Computed values

1. Ba4AgO (Cmcm, no. 63): r2SCAN meta-GGA shear modulus of elasticity 6.1 GPa, Young's modulus of elasticity 15.6 GPa, Poisson's ratio 0.28, mass per unit volume 4.14 g cm⁻³, bulk modulus 10.0 GPa, universal elastic anisotropy index 1.5
2. Ag5Ga2Al4 (C2/m, no. 12): r2SCAN meta-GGA unscreened Drude plasma frequency ħω_p 5.11 eV, minimum principal-axis bare plasma energy ħω_p,min 4.55 eV, energy of the lowest plasmon mode 11.09 eV, Q_LSP (−ε′/ε″) at 633 nm 0.86, fraction of incident sunlight absorbed by an opaque specimen 25 %, light transmittance τv of a 10 nm layer 16 %